Within r2SCAN, triclinic Au2In2Te3Se [P1, triclinic] (remark: doubtful) is found to have a mean electronic relative permittivity of 9.900 and a long-wavelength refractive index (mean over directions) of 3.146.
Within LDA, BaCdO2 [P3121] is found to have a mean electronic relative permittivity of 4.561, a long-wavelength refractive index (mean over directions) of 2.135 and a birefringence (extraordinary less ordinary index) of -0.005.
Within PBEsol, monoclinic Rb4Pd2As3P [Pm, monoclinic] (remark: doubtful) is found to have a mean electronic relative permittivity of 7.747 and a long-wavelength refractive index (mean over directions) of 2.783.
Within AK13, tetragonal ordered Mg0.5Hg0.5S [P-4m2, tetragonal] is found to have a mean electronic relative permittivity of 4.783 and a long-wavelength refractive index (mean over directions) of 2.187.
Within PBEsol, CsMg4PAs2 [P4/mmm] (+2% biaxial strain in the (100) plane) (remark: doubtful) is found to have a mean electronic relative permittivity of 7.330 and a long-wavelength refractive index (mean over directions) of 2.707.
Within PBEsol, trigonal Mg2Zn4SeTe5 [P3m1, trigonal] (remark: doubtful) is found to have a mean electronic relative permittivity of 7.704, a mean lattice thermal conductivity at 300 K of 4.749 W/(m K), a lattice thermal conductivity across the c axis at 300 K of 5.260 W/(m K), a lattice thermal conductivity along the c axis at 300 K of 3.729 W/(m K), a mean lattice thermal conductivity at 300 K with a single isotope of each element of 4.880 W/(m K) and a long-wavelength refractive index (mean over directions) of 2.776.
rhombohedral CdHfO3 [R-3, rhombohedral] was studied in AK13, where its mean electronic relative permittivity equals 3.984, its long-wavelength refractive index (mean over directions) equals 1.996 and its birefringence (extraordinary less ordinary index) equals -0.093.
trigonal InAlMo2O8 [P-3m1, trigonal] (+1% biaxial strain in the (0001) plane) was studied in LDA, where its mean electronic relative permittivity equals 3.633, its long-wavelength refractive index (mean over directions) equals 1.906 and its birefringence (extraordinary less ordinary index) equals -0.095.
monoclinic Rb2SrPb2Se4 [C2/m, monoclinic] was studied in r2SCAN, where its mean electronic relative permittivity equals 5.510 and its long-wavelength refractive index (mean over directions) equals 2.347.
Within PBEsol, Hf3TiRh4As4 [P-43m] (remark: doubtful) is found to have a mean electronic relative permittivity of 17.92 and a long-wavelength refractive index (mean over directions) of 4.233.
Rb2TaNbO6 [Imm2] (on the lattice of K2TaNbO6) was studied in r2SCAN, where its mean electronic relative permittivity equals 5.135 and its long-wavelength refractive index (mean over directions) equals 2.266.
hexagonal AgAlSe2 [P6_3/mmc, hexagonal] was studied in r2SCAN, where its mean electronic relative permittivity equals 7.040 and its long-wavelength refractive index (mean over directions) equals 2.653. When AgAlSe2 (chalcopyrite, I-42d) is measured, the refractive index is 2.47.